Simulation summary

According to SevenNet-0 (machine-learned potential), C3 Ge3 Si5 Ta1 [Cm] (remark: without LO-TO splitting) has a highest phonon wavenumber at q = 0 (without LO–TO splitting) of 760 cm-1. According to DFT (PBEsol), TiIrSi2 [P21/m] (+0.75% uniaxial strain along [001]) has a V/N of 14 Å³ per atom.